DFT results

Formula	Space group	Method	Result
tetragonal Ni₂RhSb	I4̄m2, tetragonal	r2SCAN	unscreened intraband plasma energy 4.87 eV; minimum unscreened ħω_p over polarizations 4.18 eV; ħω of the lowest plasmon 16.37 eV; −ε′/ε″ (633 nm) 0.36; solar absorptance of an opaque sample 39 %; VLT (10 nm film) 28 %
monoclinic HfZr₅C₅	C2/m, monoclinic	r2SCAN	V/N 14 Å^3/atom
RaFeO2Br	Cmcm	r²SCAN+U	me*[001] 0.97 mₑ; conduction-band effective mass along a 8.5 mₑ
rhombohedral NaLi₃MnH₆	R3̄m, rhombohedral	r2SCAN	average manganese spin moment with its induced spin polarisation included 1 μ_B
Zr10AlSnSb4	I422	r2SCAN	Re εr at 633 nm wavelength 0.84; imaginary part of the dielectric function at 633 nm 16
orthorhombic Mg₆InGa₅	Immm, orthorhombic	r2SCAN	In 5s PDOS at EF (states/eV/In atom) 0.090; In 5p PDOS at EF (states/eV/In atom) 0.39; Ga 4s PDOS at EF (states/eV/Ga atom) 0.087; Ga 4p PDOS at EF (states/eV/Ga atom) 0.41
monoclinic Sc₈Cu₂In	C2/m, monoclinic	r2SCAN	average Bader charge of Sc 1.02 e; average Bader charge of Cu -2.75 e; average Bader charge of In -2.49 e
orthorhombic TaNb₂Si₆	C222, orthorhombic	r2SCAN	Re εr at 633 nm wavelength 21; imaginary part of the dielectric function at 633 nm 16
thiospinel Ni₂CoS₄	-	r2SCAN	ωp 2.69 eV; root-mean-square Fermi velocity 3.27 ×10⁵ m/s; ρ0 × λ 23.8 ×10⁻¹⁶ Ω m²; transport spin polarization Pt -60 %
monoclinic Ba₂HfF₈	Cm, monoclinic	r2SCAN	average Bader charge of Ba 1.74 e; average Bader charge of Hf 2.92 e; average Bader charge of F -0.80 e
TeO3	Pna21	r²SCAN shifted to the HSE06 gap	direct absorption onset at α = 1 μm⁻¹ 3.07 eV; calculated absorption onset relative to the band gap 0.38 eV; direct absorption onset at α = 10 μm⁻¹ 3.89 eV; direct optical absorption coefficient α at λ = 589 nm 0.00 per μm; theoretical maximum power conversion efficiency of a 0.5 μm thick solar cell from direct absorption 3.9 %
orthorhombic Cs₂CrO₄	Pnma, orthorhombic	r2SCAN	conduction-band effective mass along a 5.0 mₑ; me*[001] 20 mₑ; electron effective mass along b 28 mₑ
tetragonal CaNiPN	P4/nmm, tetragonal	r2SCAN	Re εr at 633 nm wavelength 4.8; imaginary part of the dielectric function at 633 nm 1.5
BaVOF5	Pbcm	r²SCAN + SOC	r2SCAN+SOC band gap 3.31 eV
ScAl2Si	I4/mmm	r2SCAN	Bader volume averaged over Sc sites 10.9 Å³; Bader volume averaged over Al sites 16.5 Å³; Bader volume averaged over Si sites 22.8 Å³
orthorhombic GeVTe₄	Cmc2₁, orthorhombic	r²SCAN+rVV10	Bader volume averaged over Ge sites 18.5 Å³; Bader volume averaged over V sites 11.7 Å³; Bader volume averaged over Te sites 34.4 Å³
rhombohedral Sr₃LaMg₈	R3m, rhombohedral	r2SCAN	average Bader charge of Sr 1.17 e; average Bader charge of La 0.80 e; average Bader charge of Mg -0.54 e
tetragonal LaNi₂GeP	I4mm, tetragonal	r2SCAN	maximum ρλ over the transport axes 15.5 ×10⁻¹⁶ Ω m²
orthorhombic V₂Te₂O₉	Fdd2, orthorhombic	r²SCAN shifted to the HSE06 gap	direct absorption onset at α = 1 μm⁻¹ 3.72 eV; calculated absorption onset relative to the band gap 0.13 eV; direct absorption onset at α = 10 μm⁻¹ 4.14 eV; direct optical absorption coefficient α at λ = 589 nm 0.00 per μm; theoretical maximum power conversion efficiency of a 0.5 μm thick solar cell from direct absorption 0.6 %
orthorhombic HfCoRhPt	Pmmm, orthorhombic	r2SCAN	CIE L* 78; CIE a* 0.00; colour coordinate b* -3; C* 3
cubic Rb₂NaLuI₆	Fm3̄m, cubic	r²SCAN+rVV10	V/N 43 Å^3/atom
tetragonal K₃SeF₇	P4/mbm, tetragonal	r2SCAN	electron effective mass for density of states calculations 6.5 mₑ; effective density of states at the conduction band edge at 300 K 4.2e+20 cm⁻³; CB1–CB2 separation 0.00 eV; hole effective mass mh* 7.7 mₑ; valence-band density-of-states effective mass 10 mₑ; NV (300 K) 8e+20 cm⁻³
trigonal ordered Rb₁.₅Na₀.₅BeH₄	P3̄m1, trigonal	r²SCAN + SOC	r2SCAN+SOC band gap 4.87 eV
monoclinic TaPt₈Zn₂	C2/m, monoclinic	r2SCAN	electronic density of states at the Fermi level N(EF) 0.70 per eV per atom
rhombohedral MnZr(BO₃)₂	R3̄, rhombohedral	r²SCAN+U	TN 1.4 K; MFA critical temperature Tc 2.0 K; Weiss constant θ -4.0 K; magnon bandwidth 0.28 meV; largest spin-wave velocity 0.19 km/s; lowest spin-wave speed c_min 0.10 km/s
rhombohedral KHf₂(AsO₄)₃	R3̄c, rhombohedral	r2SCAN	formation energy -2.3 eV atom⁻¹
monoclinic ordered Cs₁.₅K₀.₅NpTe₃	C2/m, monoclinic	r²SCAN+rVV10	average Bader charge of Cs 0.76 e; average Bader charge of K 0.78 e; average Bader charge of Np 1.74 e; average Bader charge of Te -1.09 e
tetragonal Rb₄RhSbBr₁₂	P4/mmm, tetragonal	r²SCAN+rVV10	Js 0.002 T
LaYPSe	R3m	r²SCAN+rVV10	Se 4p electron count per atom (filled states) 4.6; centre of gravity of the occupied Se 4p states with respect to the Fermi energy -4.38 eV
TlBr2Cl	Pnna	r²SCAN+rVV10	formation energy -0.7 eV atom⁻¹
hexagonal Ba₂Au₂SnP	P6̄m2, hexagonal	r2SCAN	maximum ρλ over the transport axes 365 ×10⁻¹⁶ Ω m²
orthorhombic Cu₅Ga₆	Immm, orthorhombic	r2SCAN	ε″ (interband, 0.5 eV) 95; ε″ (interband, 0.75 eV) 61; ε″ (interband, 1 eV) 49; ε″ (interband, 1.25 eV) 56; ε″ (interband, 1.5 eV) 49; ε″ (interband, 2 eV) 29